amorphous MoO₃, OH coverage 4.1 nm⁻² (native MoOx model), tricarbonyl(trimethylenemethane)ruthenium adsorbed on a full inhibitor layer of pyridine (bound by pyridine → C5H4N* + H*; 2.0 per nm²), less one molecule per cell,, at a gas pressure of 10 Pa, in a 1.46 nm² simulation cell
functional: transition-state theory on r²SCAN+rVV10
remark: not checked against measurements; one patch of a glass that a learned potential made; with estimated vibrations
log10 of the equilibrium fractional coverage of the molecular (non-dissociated) precursor state at 250 °C, ignoring its reactions: -6.8

amorphous SiO₂ surface with an OH density of 4.1 nm⁻², reaction [C8H18O3P]* + Ru(tmm)(CO)3 → [C8H18O3P]Ru(tmm)(CO)2* + CO (Ru(tmm)(CO)3 = tricarbonyl(trimethylenemethane)ruthenium) at a full inhibitor layer of octylphosphonic acid (bound by OctPO3H2 + OH* → PC8H18O3* + H2O; 4.1 per nm²), less one molecule per cell,, at a gas pressure of 10 Pa, in a 1.45 nm² simulation cell
functional: transition-state theory on optB88-vdW//r²SCAN+rVV10
remark: not checked against measurements; an unconfirmed saddle; one patch of a glass that a learned potential made; the reference layer relaxed to a lower form; the separated products may be too high; the slab has a lower form; with estimated vibrations
log10 of the net rate per site in s⁻¹ at 150 °C, for this reaction in the absence of competing ones: -19.0
log10 of the net rate per site in s⁻¹ at 250 °C, for this reaction in the absence of competing ones: -15.7
log10 of the net rate per site in s⁻¹ at 350 °C, for this reaction in the absence of competing ones: -13.4

amorphous HfO₂ surface with an OH density of 6.7 nm⁻², reaction O-H* + Hf(NEtMe)4 → O-Hf(NEtMe)3* + HNEtMe (Hf(NEtMe)4 = tetrakis(ethylmethylamido)hafnium) at a full inhibitor layer of bis(dimethylamino)dimethylsilane (bound by SiMe2(NMe2)2 + H* → SiC4H12N* + C2H7N; 1.7 per nm²), at a gas pressure of 10 Pa, in a 1.19 nm² simulation cell
functional: transition-state theory on rev-vdW-DF2//r²SCAN+rVV10
remark: not checked against measurements; a surface atom is drawn up, over an unknown barrier; an unconfirmed saddle; one patch of a glass that a learned potential made; with estimated vibrations
common logarithm of the forward reaction rate coefficient (per second, from the adsorbed state) at 250 °C: -6.4
log10(k_−1/s⁻¹) for the reverse step at 250 °C: 3.7
log10 of the reactive uptake coefficient at 250 °C: -19.8

clean TiN(100), Mo(CO)6 adsorbed on a full inhibitor layer of 1,2,4-triazole (bound by triazole → C2H2N3* + ½ H2; 5.6 per nm²), simulation cell cross-section 1.78 nm²
functional: r²SCAN+rVV10
d_min(O_molecule–H_inhibitor): 2.44 Å
precursor Mo height above the top non-hydrogen atom of the undisturbed layer: 3.5 Å
Bader charge of the adsorbate: -0.01 e

clean (111) surface of copper, reaction [C6H6N]* + AlEt3 → Et* + [C6H6N]AlEt2 (AlEt3 = triethylaluminium) at a full inhibitor layer of aniline (bound by aniline → C6H6N* + ½ H2; 5.4 per nm²), less one molecule per cell,, at a gas pressure of 10 Pa, in a 1.48 nm² simulation cell
functional: transition-state theory on optB88-vdW//r²SCAN+rVV10
remark: not checked against measurements; a lower path may exist; from a constrained structure, not a true saddle; with estimated vibrations
common logarithm of the forward reaction rate coefficient (per second, from the adsorbed state) at 250 °C: -13.3

a-Si₃N₄ slab terminated by NH₂ (4.3 nm⁻²) and NH (4.3 nm⁻²), reaction N-H* + Hf(NMe2)4 → N-Hf(NMe2)3* + HNMe2 (Hf(NMe2)4 = tetrakis(dimethylamido)hafnium) at a full inhibitor layer of (3-aminopropyl)triethoxysilane (bound by APTES → SiC9H22NO3* + H*; 1.7 per nm²), at a gas pressure of 10 Pa, in a 1.16 nm² simulation cell
functional: transition-state theory on HSE06-D3(BJ)//r²SCAN+rVV10
remark: not checked against measurements; an unconfirmed saddle; its edge-sharing tetrahedra may be unusually reactive; one patch of a glass that a learned potential made; the reference layer relaxed to a lower form; the slab has a lower form; with estimated vibrations
common logarithm of the forward reaction rate coefficient (per second, from the adsorbed state) at 250 °C: 5.0

bare W(110), bis(cyclopentadienyl)dihydridomolybdenum adsorbed on a full inhibitor layer of aniline (bound by aniline → C6H6N* + ½ H2; 2.7 per nm²), less one molecule per cell,, 1.48 nm² cell
functional: r²SCAN+rVV10
shortest H–W distance between the molecule and the surface (H in the molecule, W in the surface): 1.87 Å
shortest Mo–W distance between the molecule and the surface (Mo in the molecule, W in the surface): 2.59 Å
precursor Mo height above the top non-hydrogen atom of the undisturbed layer: -0.1 Å
Bader charge of the adsorbate: -0.95 e

bare Ru(0001), reaction [C3H3N2]* + Ru(tmm)(CO)3 → [C3H3N2]Ru(tmm)(CO)2* + CO (Ru(tmm)(CO)3 = tricarbonyl(trimethylenemethane)ruthenium) at a full inhibitor layer of imidazole (bound by imidazole → C3H3N2* + ½ H2; 4.4 per nm²), less one molecule per cell,, 1.57 nm² cell
functional: optB88-vdW//r²SCAN+rVV10
remark: not checked against measurements; other bonds change too
energy of the adsorbed products relative to the separated reactants: -1.85 eV
ΔEr for non-interacting reactants going to non-interacting products: 0.02 eV